At the DFT (PBEsol) level, orthorhombic ordered Hf0.25Ti0.75Si (Pmmm, orthorhombic) (uniaxially strained by +1% along [010]) shows a volume of 14.9 A^3/atom.
According to GFN1-xTB (tight binding), Sn3Si5 (Cmm2) has a volume of 24.5 A^3/atom.
According to DFT (PBEsol), orthorhombic VNbTa2O10 (Pmm2, orthorhombic) (remark: without LO-TO splitting) has an ω_max(Γ) of 894 cm-1.
According to vdW-DF-cx, La2MnAlO6 (P4/mmm) has a max. atomic spin moment ms of 3.088 μ_B.